Calculations on the cesium mercury selenide Cs2HgSe2 (Pbam) with r2SCAN+rVV10 yield a conduction-band effective mass of 0.53 m0.

Calculations on BiAlGeO5 (C2/c) with r²SCAN yield a Ge 4s electron count per atom (filled states) of 0.5, a centre of gravity of the occupied Ge 4s states with respect to the top of the valence band of -7.64 eV, a Ge 4p electron count per atom (filled states) of 1.0, a centre of gravity of the occupied Ge 4p states with respect to the top of the valence band of -4.66 eV, an O 2p electron count per atom (filled states) of 5.1 and a centre of gravity of the occupied O 2p states with respect to the top of the valence band of -2.90 eV.

Calculations on the lithium tantalum nitride LiTaN2 (C2/c) with r²SCAN yield a Ta 5d electron count per atom (filled states) of 2.6, a centre of gravity of the occupied Ta 5d states with respect to the top of the valence band of -4.03 eV, a N 2p electron count per atom (filled states) of 4.3 and a centre of gravity of the occupied N 2p states with respect to the top of the valence band of -2.89 eV.

Calculations on the cesium lithium plutonium sulfide CsLiPu2S4 (Cmcm) with r2SCAN+rVV10 shifted to the HSE06 gap yield a refractive index along the a axis at 589 nm of 2.40, a refractive index n_b at 589 nm of 2.35 and a refractive index n_c at 589 nm of 2.47.